Within MACE-MPA-0 (machine-learned potential), a neutral Ru vacancy (site 2 of 2) in Mo3RuIrPt (Amm2) (36-atom cell, from the pure elements) is found to have a formation energy of 2.5 eV.
The (110) surface of chalcopyrite AgGaS2 (I-42d) (8.0 Å film) was studied in HSE06@PBE, where its theoretical VBM–CBM gap equals 2.9 eV. Measurements on bulk AgGaS2 (chalcopyrite, I-42d) find a band gap of 2.7 eV (298 K).